DFT (PBEsol) gives perovskite CaTiO3 with 1 In for Ti and 1 Nb for Ti in 8 formula units (lowest arrangement found, stress-free, space group P1, pseudocubic axes a ≤ b ≤ c) (remark: the same calculation in r2SCAN+rVV10 missed its lab check; the cell is polar, so this may be a frozen ferroelectric's response) a soft-mode frequency along a of 68 cm-1, a soft-mode frequency along b of 76 cm-1, a soft-mode frequency along c of 68 cm-1, a soft-mode share of the ionic permittivity along a of 0.37, a soft-mode share of the ionic permittivity along b of 0.38 and a soft-mode share of the ionic permittivity along c of 0.18.
DFT-LDA gives SrZrO₃ perovskite (1 Zr_Sr + 1 Sr vacancy per 8 f.u.) (lowest-energy supercell configuration found, free of stress, orthorhombic Pmm2, pseudocubic cell edges a ≤ b ≤ c) (remark: the same calculation in r2SCAN+rVV10 missed its lab check; the cell is polar, so this may be a frozen ferroelectric's response) a soft-mode frequency along a of 39 cm-1, a soft-mode frequency along b of 85 cm-1, a soft-mode frequency along c of 198 cm-1, a soft-mode share of the ionic permittivity along a of 0.51, a soft-mode share of the ionic permittivity along b of 0.12 and a soft-mode share of the ionic permittivity along c of 0.21.
DFT (PBEsol) gives a perovskite cell of 8 SrTiO₃ units with 4 of its strontium atoms replaced by barium (one quasi-random cell, (111) film at -2% biaxial strain, space group Cc, pseudocubic axes a ≤ b ≤ c) (remark: the same calculation in r2SCAN+rVV10 missed its lab check; functionals disagree on whether it's polar; for one orientation of the dopants; the cell is polar, so this may be a frozen ferroelectric's response; r2SCAN+rVV10 missed a lab check of how strain shifts anatase's soft mode; omits the quantum motion that keeps real SrTiO3 non-polar) a soft-mode frequency along a of 135 cm-1, a soft-mode frequency along b of 135 cm-1, a soft-mode frequency along c of 92 cm-1, a soft-mode share of the ionic permittivity along a of 0.14, a soft-mode share of the ionic permittivity along b of 0.14 and a soft-mode share of the ionic permittivity along c of 0.11.
r2SCAN+rVV10 predicts that a coherent rutile TiO₂/HfO₂ multilayer with periodic (101) stacking (Pc phase at zero stress, repeating sequence of 1 and 3 cation layers, referred to the undistorted rutile axes) (remark: this method missed its lab check; the cell is polar, so this may be a frozen ferroelectric's response; undoped rutile TiO2 comes out much too soft) has a soft-mode frequency along a of 224 cm-1, a soft-mode frequency along b of 211 cm-1, a soft-mode frequency along c of 258 cm-1, a soft-mode share of the ionic permittivity along a of 0.27, a soft-mode share of the ionic permittivity along b of 0.10 and a soft-mode share of the ionic permittivity along c of 0.18.
r2SCAN+rVV10 gives a (001) superlattice of anatase TiO2 and SiO2 (5 and 1 cation planes in turn, stress-free, space group I-4m2, the ideal anatase cell's axes a ≤ b) (remark: this method missed its lab check; functionals give different space groups) a soft-mode frequency along a of 269 cm-1, a soft-mode frequency along b of 269 cm-1, a soft-mode frequency along c of 396 cm-1, a soft-mode share of the ionic permittivity along a of 0.39, a soft-mode share of the ionic permittivity along b of 0.39 and a soft-mode share of the ionic permittivity along c of 0.90.
DFT-LDA predicts that perovskite BaZrO3 with 4 Sn for Zr in 8 formula units (one quasi-random cell, stress-free, space group P2/m, pseudocubic axes a ≤ b ≤ c) (remark: the same calculation in r2SCAN+rVV10 missed its lab check; its symmetry isn't settled) has a soft-mode frequency along a of 119 cm-1, a soft-mode frequency along b of 119 cm-1, a soft-mode frequency along c of 121 cm-1, a soft-mode share of the ionic permittivity along a of 0.41, a soft-mode share of the ionic permittivity along b of 0.37 and a soft-mode share of the ionic permittivity along c of 0.40.
DFT (PBEsol) gives rock-salt MgO with 1 Zr for Mg and 2 Li for Mg in 16 formula units (lowest arrangement found, stress-free, space group Cm, pseudocubic axes a ≤ b ≤ c) (remark: the same calculation in r2SCAN+rVV10 missed its lab check) a soft-mode frequency along a of 312 cm-1, a soft-mode frequency along b of 308 cm-1, a soft-mode frequency along c of 308 cm-1, a soft-mode share of the ionic permittivity along a of 0.10, a soft-mode share of the ionic permittivity along b of 0.14 and a soft-mode share of the ionic permittivity along c of 0.15.
DFT (PBEsol) gives anatase TiO2 with 1 C for Ti in 16 formula units (stress-free, space group P1, the ideal anatase cell's axes a ≤ b) (remark: the same calculation in r2SCAN+rVV10 missed its lab check; the cell is polar, so this may be a frozen ferroelectric's response) a soft-mode frequency along a of 253 cm-1, a soft-mode frequency along b of 240 cm-1, a soft-mode frequency along c of 315 cm-1, a soft-mode share of the ionic permittivity along a of 0.10, a soft-mode share of the ionic permittivity along b of 0.11 and a soft-mode share of the ionic permittivity along c of 0.19.
r2SCAN+rVV10 predicts that a (111) MgO/ZnO superlattice in the rock-salt structure (period of 2 + 2 cation planes, relaxed to zero stress, R3̄m, pseudocubic frame with a ≤ b ≤ c) (remark: this method missed its lab check) has a soft-mode frequency along a of 254 cm-1, a soft-mode frequency along b of 254 cm-1, a soft-mode frequency along c of 254 cm-1, a soft-mode share of the ionic permittivity along a of 0.29, a soft-mode share of the ionic permittivity along b of 0.29 and a soft-mode share of the ionic permittivity along c of 0.29.
DFT (PBEsol) gives Sr₅Ti₄O₁₃:Pb (Ruddlesden-Popper structure, 1 Pb in place of Sr per 2 f.u.) (stress-free cell, P1, ideal RP setting with a ≤ b) (remark: the same calculation in r2SCAN+rVV10 missed its lab check; the cell is polar, so this may be a frozen ferroelectric's response) a soft-mode frequency along a of 36 cm-1, a soft-mode frequency along b of 52 cm-1, a soft-mode frequency along c of 163 cm-1, a soft-mode share of the ionic permittivity along a of 0.27, a soft-mode share of the ionic permittivity along b of 0.28 and a soft-mode share of the ionic permittivity along c of 0.15.
r2SCAN+rVV10 gives perovskite BaTiO3 with 1 Bi for Ba and 1 K for Ba in 8 formula units (lowest arrangement found, stress-free, space group Cm, pseudocubic axes a ≤ b ≤ c) (remark: this method missed its lab check; functionals give different space groups; the cell is polar, so this may be a frozen ferroelectric's response) a soft-mode frequency along a of 48 cm-1, a soft-mode frequency along b of 48 cm-1, a soft-mode frequency along c of 158 cm-1, a soft-mode share of the ionic permittivity along a of 0.46, a soft-mode share of the ionic permittivity along b of 0.46 and a soft-mode share of the ionic permittivity along c of 0.10.
DFT (PBEsol) predicts that rock-salt MgO with 1 Ge for Mg and 1 Mg vacancy in 16 formula units (lowest arrangement found, stress-free, space group I4/mmm, pseudocubic axes a ≤ b ≤ c) (remark: the same calculation in r2SCAN+rVV10 missed its lab check) has a soft-mode frequency along a of 228 cm-1, a soft-mode frequency along b of 228 cm-1, a soft-mode frequency along c of 342 cm-1, a soft-mode share of the ionic permittivity along a of 0.11, a soft-mode share of the ionic permittivity along b of 0.11 and a soft-mode share of the ionic permittivity along c of 0.11.
DFT (PBEsol) predicts that perovskite SrTiO3 with 2 Ba for Sr and 2 Zr for Ti in 8 formula units (one quasi-random cell, stress-free, space group Cc, pseudocubic axes a ≤ b ≤ c) (remark: the same calculation in r2SCAN+rVV10 missed its lab check; the cell is polar, so this may be a frozen ferroelectric's response; omits the quantum motion that keeps real SrTiO3 non-polar) has a soft-mode frequency along a of 185 cm-1, a soft-mode frequency along b of 185 cm-1, a soft-mode frequency along c of 149 cm-1, a soft-mode share of the ionic permittivity along a of 0.18, a soft-mode share of the ionic permittivity along b of 0.18 and a soft-mode share of the ionic permittivity along c of 0.15.
r2SCAN+rVV10 predicts that Sr₅Ti₄O₁₃:Pb (Ruddlesden-Popper structure, 4 Pb in place of Sr per 2 f.u.) (lowest-energy ordering found, relaxed to zero stress, SG P1̄, in-plane axes of the ideal Ruddlesden-Popper cell labeled a ≤ b) (remark: this method missed its lab check) has a soft-mode frequency along a of 53 cm-1, a soft-mode frequency along b of 143 cm-1, a soft-mode frequency along c of 38 cm-1, a soft-mode share of the ionic permittivity along a of 0.13, a soft-mode share of the ionic permittivity along b of 0.18 and a soft-mode share of the ionic permittivity along c of 0.15.
DFT (PBEsol) predicts that rock-salt MgO with 1 Nb for Mg and 3 Li for Mg in 16 formula units (lowest arrangement found, stress-free, space group Fmm2, pseudocubic axes a ≤ b ≤ c) (remark: the same calculation in r2SCAN+rVV10 missed its lab check) has a soft-mode frequency along a of 250 cm-1, a soft-mode frequency along b of 221 cm-1, a soft-mode frequency along c of 221 cm-1, a soft-mode share of the ionic permittivity along a of 0.13, a soft-mode share of the ionic permittivity along b of 0.12 and a soft-mode share of the ionic permittivity along c of 0.12.
r2SCAN+rVV10 gives a (100)-oriented anatase TiO₂/HfO₂ superlattice (3/1 SL, fully relaxed, P21/m, a, b, c as in undistorted anatase) (remark: this method missed its lab check) a soft-mode frequency along a of 108 cm-1, a soft-mode frequency along b of 42 cm-1, a soft-mode frequency along c of 298 cm-1, a soft-mode share of the ionic permittivity along a of 0.59, a soft-mode share of the ionic permittivity along b of 0.17 and a soft-mode share of the ionic permittivity along c of 0.53.